α-quartz germania in P3121, No. 152, Cu(i) by G₀W₀@r2SCAN + r2SCAN relaxation energies (remark: a lower state may be missing; less sure for a partly filled d or f shell; an unsure finite-size correction; the host's gap may be too narrow; a doubtful quasiparticle; not converged with the cell's size; not checked against measurements) => ε(2+/+) − Ev 3.15 eV
β-Si3N4 in P63/m, Cr on Si's site, net spin 1 μB at charge +1 and 2 μB at charge 0 by DFT (r2SCAN) (remark: this method missed its lab check) => ε(+/0) − Ev 0.36 eV, Ec − ε(+/0) 4.63 eV
alpha-Ga2O3 in R-3c, C on O's site by hybrid DFT (HSE06) (remark: the host's gap may be too narrow) => ε(4+/2+) − Ev 2.61 eV, Ec − ε(4+/2+) 2.03 eV, ε(2+/-) − Ev 2.94 eV, Ec − ε(2+/-) 1.70 eV, ε(-/2-) − Ev 3.86 eV, Ec − ε(-/2-) 0.78 eV
free-standing 2H-WSe2 monolayer with Cr at the W site by rev-vdW-DF2 (remark: its spin or shape changed in this method; such values missed their lab check) => ε(0/-) − Ev 1.57 eV, Ec − ε(0/-) 0.03 eV, absolute (0/-1) transition level (vacuum level = 0) -3.74 eV, ε(-/2-) − Ev 2.46 eV, Ec − ε(-/2-) -0.86 eV, absolute (-1/-2) transition level (vacuum level = 0) -2.86 eV
cubic diamond (carbon), Mo(C), total magnetic moment 0 μB for q = +2 and 1 μB for q = +1 by DFT (r2SCAN) (remark: one charge would lose its carrier to a band; this method missed its lab check) => ε(2+/+) − Ev -0.30 eV, Ec − ε(2+/+) 4.66 eV
free-standing 2H-MoSe2 monolayer with Zn at the Mo site by dielectric-dependent range-separated hybrid r2SCAN (remark: the defect holds the carrier little better than the perfect sheet does; such values missed their lab check) => ε(-/2-) − Ev 2.31 eV, Ec − ε(-/2-) 0.12 eV, absolute (-1/-2) transition level (vacuum level = 0) -3.67 eV
magnesia, nearest-neighbor V(Mg)–V(O) pair, lowest-energy configuration for each charge state by DFT (r2SCAN) (remark: not checked against measurements) => ε(0/-) − Ev 3.00 eV, d(ET − EV)/dp, 0/-1 level -4 meV/GPa, linear pressure coefficient of E_CBM − ε(0/-1) 66 meV/GPa
diamond cubic Si in Fd-3m, Se on Si's site next to interstitial O, net spin 0 μB at charge +2 and 1 μB at charge +1 by hybrid DFT (HSE06) => ε(2+/+) − Ev 0.59 eV, Ec − ε(2+/+) 0.55 eV
hafnium atom replacing molybdenum next to a missing tellurium atom in a free-standing 2H-MoTe2 monolayer by rev-vdW-DF2 (remark: such values missed their lab check) => ε(-/2-) − Ev 1.06 eV, Ec − ε(-/2-) 0.05 eV, absolute (-1/-2) transition level (vacuum level = 0) -4.02 eV
aluminum arsenide, Rh(Al) by hybrid DFT (HSE06) (remark: less sure for a partly filled d or f shell; a charge may not be stable) => ε(-/2-) − Ev 2.02 eV, Ec − ε(-/2-) 0.07 eV
Ir_i in CDO (SiCOH), CH3/Si = 2/3, lowest-energy site per supercell, averaged over supercells by DD-PBE0 on r2SCAN geometries (remark: not checked against measurements; the glass is a bond-switching model) => ε(+/0) − Ev 5.09 eV, ε(0/-) − Ev 6.25 eV
adatom of Cl on free-standing puckered monolayer GeS by r2SCAN+rVV10 (remark: such values missed their lab check) => ε(+/-) − Ev 0.76 eV, Ec − ε(+/-) 1.22 eV, absolute (+1/-1) transition level (vacuum level = 0) -4.57 eV